DFT results

r²SCAN run on Y3Mg3RhCuAg (P-6) finished: bulk modulus K = 65 GPa